According to HSE06, Sb substituting for Se in HfSeH2 (R3m) (1 in 16) (remark: doubtful: it includes the strain energy of another functional's geometry) has a substitutional energy of 2.9 eV. According to HSE06, Sb substituting for Cu in Cu3Sn (P63/mmc) (1 in 18) (remark: doubtful) has a substitutional energy of 1.7 eV. At the WC level, the K(Ba) defect (site 2 of 2) in trigonal Ba3Fe2O9Zr (P-3m1, No. 164) (1 of 9 replaced) (remark: doubtful: it includes the strain energy of another functional's geometry) shows a substitutional energy of 4.0 eV. At the PET-OMAD-S (machine-learned potential) level, the Ba(Cs) defect in tetragonal CaCs2F4 (I4/mmm, No. 139) (1 of 10 replaced) shows a substitutional energy of -1.3 eV. According to PBEsol, Hg substituting for Ga in Mg2Cu3Ga (P63/mmc) (1 in 6) has a substitutional energy of 0.8 eV. According to PET-MAD-S 1.6 (machine-learned potential), the Br(Se) defect in a sheet of SeSn2Te2 (1 of 7 replaced) has a substitutional energy of -0.5 eV. According to HSE06, the Mg(Ru) defect in tetragonal Al2Ru (I4/mmm, No. 139) (1 of 9 replaced) has a substitutional energy of 3.7 eV. According to PBEsol, the Co(Zn) defect in ilmenite-type zinc metatitanate (1 of 8 replaced) has a substitutional energy of 1.8 eV. At the MS-PBEl level, the Y(Bi) defect in rhombohedral BFO (R3c, No. 161) (1 of 8 replaced) (remark: doubtful: it includes the strain energy of another functional's geometry) shows a substitutional energy of -6.1 eV. At the rVV10 level, the Ag(Se) defect (site 2 of 2) in beta-selenium(IV) oxide (1 of 8 replaced) (remark: doubtful) shows a substitutional energy of 2.9 eV. According to HSE06, the Sb(Ge) defect (8-fold site) in orthorhombic Ge3La2Rh4Sc (C222, No. 21) (1 of 9 replaced) (remark: doubtful: it includes the strain energy of another functional's geometry) has a substitutional energy of -0.5 eV. According to r²SCAN, the Sr(Ca) defect in tetragonal Ca2GaNi3Si4 (P-4m2, No. 115) (1 of 8 replaced) has a substitutional energy of 0.5 eV. According to PBEsol, Se substituting for Te (next to 4 Cd) in MgCd5S4Te2 (P3m1) (1 in 8) has a substitutional energy of -0.6 eV. At the vdW-DF2 level, Sb substituting for S in Li2CuAsS4 (I-42m) (1 in 20) (remark: doubtful: it includes the strain energy of another functional's geometry) shows a substitutional energy of 2.1 eV. At the r²SCAN level, Ag substituting for Cd in CdIn2O4 (I41/amd) (1 in 4) shows a substitutional energy of 3.4 eV. According to PBEsol, the Zr(Ba) defect (site 2 of 2) in trigonal Ba3Cu4P4 (P-3m1, No. 164) (1 of 9 replaced) (remark: doubtful: this method may have relaxed the cell to another structure than the given one) has a substitutional energy of 0.3 eV.